Computed values

diamond cubic silicon (Fd-3m), substitutional B neighboring substitutional Te, 0 charge state, S = 1/2, symmetry close to Cs by DD-PBE0 on HSE06 geometries (remark: the cell is far too small for this state; sensitive to the k-mesh) => net spin magnetization summed over all B sites 0.05 electrons, net spin magnetization summed over all Si sites 0.94 electrons, net spin magnetization summed over all Te sites 0.02 electrons